Compound & Space group & System & Theory & Remark & Result \\
\hline
tetragonal Gd$_3$TiO & P$\bar{4}$m2 & with the lattice vectors of Gd$_3$ZrO & PBEsol & doubtful & density of states within about 0.4 eV of the Fermi level 1.192 states/eV per atom; shear modulus (Hill average) 38.93 GPa; Young's modulus (Hill average) 97.72 GPa; elastic constant C11 102.5 GPa; elastic constant C12 44.06 GPa; elastic constant C13 48.89 GPa \\
monoclinic NbWS$_2$Se$_2$ & Pm & (001) in-plane biaxial strain of +1.6%, no out-of-plane cell relaxation & LDA & - & density of states within about 0.4 eV of the Fermi level 0.379 states/eV per atom \\
hexagonal NbW$_3$S$_4$Se$_4$ & P$\bar{6}$m2 & -3% equibiaxial strain in (0001) & r²SCAN+D3(BJ) & - & density of states within about 0.4 eV of the Fermi level 0.254 states/eV per atom; energy relative to the unstrained cell 30.60 meV/atom; mean in-plane stress, positive in tension -8.401 GPa \\
triclinic Li$_7$Nb$_{12}$S$_{24}$ & P$\bar{1}$ & - & HSE06 & - & density of states within about 0.4 eV of the Fermi level 0.288 states/eV per atom \\
trigonal SrCoGaO$_6$ & P312 & - & r²SCAN & doubtful: two programs disagree under PBEsol & density of states within about 0.4 eV of the Fermi level 0.523 states/eV per atom; spin polarisation near the Fermi level -99.82 % \\
orthorhombic ordered Ta$_{0.5}$Nb$_{0.5}$B$_2$ & Immm & - & r²SCAN & - & density of states within about 0.4 eV of the Fermi level 0.302 states/eV per atom; energy relative to the P6/mmm order -0.463 meV/atom \\
monoclinic ordered Sr$_{0.5}$Ca$_{0.5}$Se$_2$ & C2/m & - & PBEsol & - & density of states within about 0.4 eV of the Fermi level 0.350 states/eV per atom \\
Ag12In3Bi & Im-3m & -3.6% uniaxial strain along [001] & r²SCAN & doubtful: the k-mesh, or the interpolation on it, may be too coarse & density of states within about 0.4 eV of the Fermi level 0.296 states/eV per atom \\
tetragonal TaMn$_2$In & P4/mmm & NM calculation & r²SCAN & - & density of states within about 0.4 eV of the Fermi level 1.457 states/eV per atom; energy relative to the ferromagnetic start 759.0 meV per Mn atom \\
Cu9ZnGa2 & P4/mmm & - & PBEsol & - & density of states within about 0.4 eV of the Fermi level 0.272 states/eV per atom \\
monoclinic Ca$_8$Ni$_3$Pt & Pm & uniaxially strained by -1.6% along [001] & v2-sregTM & - & density of states within about 0.4 eV of the Fermi level 0.760 states/eV per atom \\
monoclinic Co$_6$NiPd & Pm & Pm ordering, 67% unlike pairs & HSE06 & doubtful: the cells may be in different spin or electronic states, so their differences needn't come from the stated change & density of states within about 0.4 eV of the Fermi level 0.306 states/eV per atom; spin polarisation near the Fermi level -25.46 %; largest spin moment on one atom 2.089 μB \\
monoclinic Zr$_2$WTiTe$_8$ & C2/m & - & MGGAC & - & density of states within about 0.4 eV of the Fermi level 0.515 states/eV per atom \\
orthorhombic VOBr$_2$ & Immm & NM calculation & rev-vdW-DF2 & - & density of states within about 0.4 eV of the Fermi level 0.659 states/eV per atom; energy relative to the ferromagnetic start 131.7 meV per V atom \\
In2AlSe4 & P-42c & - & MS-PBEl & - & density of states within about 0.4 eV of the Fermi level 0.342 states/eV per atom; energy relative to the I-42m order 39.55 meV/atom \\
YScZnIn & P-43m & - & r²SCAN+SOC & - & density of states within about 0.4 eV of the Fermi level 0.607 states/eV per atom \\
orthorhombic FeCo$_2$Pt$_5$ & Cmmm & - & r²SCAN & - & density of states within about 0.4 eV of the Fermi level 0.698 states/eV per atom; spin polarisation near the Fermi level -38.93 %; largest spin moment on one atom 3.418 μB \\
tetragonal NaLi$_2$MoO$_4$ & P$\bar{4}$2$_1$m & - & LDA & - & density of states within about 0.4 eV of the Fermi level 0.295 states/eV per atom; spin polarisation near the Fermi level 12.38 %; largest spin moment on one atom 0.337 μB \\
monoclinic TaNiPt & C2/m & +3% equibiaxial strain in (001) & PBEsol & - & density of states within about 0.4 eV of the Fermi level 0.614 states/eV per atom; energy relative to the unstrained cell 33.02 meV/atom; mean in-plane stress, positive in tension 11.18 GPa \\
monoclinic NbSn$_3$S$_2$Se$_6$ & P2/m & uniaxially strained by -1% along [001] & r²SCAN+rVV10 & - & density of states within about 0.4 eV of the Fermi level 0.225 states/eV per atom; energy relative to the unstrained cell 0.874 meV/atom; uniaxial stress, positive in tension -1.076 GPa \\
rhombohedral MnAg$_4$Sn & R3m & - & r²SCAN & - & density of states within about 0.4 eV of the Fermi level 0.250 states/eV per atom; largest spin moment on one atom 4.691 μB \\
Nb5B6 & Cmmm & +1.5% uniaxial strain along [010] & LDA & - & density of states within about 0.4 eV of the Fermi level 0.303 states/eV per atom \\
rhombohedral MnRh$_3$O$_8$ & R$\bar{3}$m & - & r²SCAN+rVV10 & doubtful & density of states within about 0.4 eV of the Fermi level 0.559 states/eV per atom; largest spin moment on one atom 2.968 μB \\
CrAl2 & Pnma & spins ferromagnetic & PBEsol & - & density of states within about 0.4 eV of the Fermi level 0.559 states/eV per atom; spin polarisation near the Fermi level -8.89 %; largest spin moment on one atom 1.535 μB \\
tetragonal UPdSb$_2$ & P4/nmm & - & HSE12s & - & density of states within about 0.4 eV of the Fermi level 0.371 states/eV per atom; largest spin moment on one atom 1.993 μB \\
orthorhombic SrCd$_6$ZnAg$_3$ & Amm2 & pressurized to 2 GPa & r²SCAN & - & density of states within about 0.4 eV of the Fermi level 0.377 states/eV per atom \\
trigonal Pd$_9$AuSn$_2$ & P$\bar{3}$m1 & with the lattice vectors of Ni$_9$AuSn$_2$ & HSE12s & - & density of states within about 0.4 eV of the Fermi level 0.257 states/eV per atom \\
tetragonal ZrMn$_2$Pd$_9$ & P4/mmm & - & r²SCAN & - & density of states within about 0.4 eV of the Fermi level 0.628 states/eV per atom; spin polarisation near the Fermi level -9.29 %; largest spin moment on one atom 4.204 μB \\
Mo3VS8 & Cmcm & - & HSE12s & - & density of states within about 0.4 eV of the Fermi level 0.248 states/eV per atom \\
Mg3Cu2Zn2P4 & P-3m1 & - & r²SCAN & - & density of states within about 0.4 eV of the Fermi level 0.049 states/eV per atom \\
Ta2Pd2GeSi & Pmc21 & - & vdW-DF3-opt1 & - & density of states within about 0.4 eV of the Fermi level 0.529 states/eV per atom \\
trigonal CoNi$_8$CuSn$_2$ & P3m1 & - & AM05 & - & density of states within about 0.4 eV of the Fermi level 1.147 states/eV per atom; spin polarisation near the Fermi level -36.38 %; largest spin moment on one atom 1.887 μB \\